compound, theory, distance to the closest Si atom at the energetically most favorable site [Å], had at the global-minimum site (zero at the clean surface's outermost atom) [Å], Bader charge at the most stable site [e], "abs(μ_spin) on the adatom (Hirshfeld, lowest site) [Bohr magnetons]"
individual Bi adatom on the (2×1) reconstruction of Si(100) with all dimer atoms singly H-terminated, r2SCAN+rVV10, 2.66, 0.58, 0.04, 0.78